## Bi2 Sb2 Se1 Te5, ultrathin sheet
GGA-PBEsol results
formation energy: -0.2 eV per atom

## Pd in Fm-3m
TPSS results
density of states within about 0.2 eV of the Fermi level: 2.120 states/eV per atom
mean Fermi velocity: 2.884 10⁵ m/s

## orthorhombic Ge1 Mo1 Si3 Zr1 in Amm2, No. 38, -0.75% uniaxial strain along [100]
GGA-PBEsol results
lattice constant a: 4.611 Å
lattice constant b: 4.694 Å
lattice constant c: 8.312 Å
density: 6.352 g/cm³
mean distance to the nearest neighbour: 2.679 Å
shortest distance from Mo to its first shell of neighbours: 2.684 Å

## trigonal Ir2 Ni1 Pt1 in P3m1, No. 156
GGA-PBEsol results
volume: 14 Å³ per atom

## rhombohedral Cr2 Cu1 Ga1 Se6 in R3, No. 146, +1% uniaxial strain along [0001], other dimensions held
GGA-PBEsol results
density of states within about 0.2 eV of the Fermi level: 0.336 states/eV per atom
spin polarisation near the Fermi level: 54.95 %
largest spin moment on one atom: 2.536 μB
energy relative to the unstrained cell: 0.220 meV/atom
uniaxial stress, positive in tension: 0.435 GPa

## rhombohedral Li1 Nb1 O6 Te1 in R3, No. 146
HSE06@PBE results
calculated band gap: 3.8 eV

## rhombohedral Ag3 In1 O2 in R-3m, No. 166, at 7.5 GPa
r²SCAN results
density of states within about 0.2 eV of the Fermi level: 0.168 states/eV per atom

## monoclinic Al2 Ga1 In1 O8 Zn2 in Pm, No. 6
GGA-PBE results
electron effective mass: 0.25 electron masses